[r²SCAN+rVV10] wurtzite AlN with B on 16.7% of the cation sites and Lu on 16.7% of the cation sites, stress-free, one quasi-random Al32B8Lu8N48 cell, single domain (remark: not checked against measurements): elastic stiffness constant C11 = 306 GPa, elastic stiffness constant C12 = 136 GPa, elastic stiffness constant C13 = 117 GPa, elastic stiffness constant C33 = 272 GPa, elastic stiffness constant C44 = 102 GPa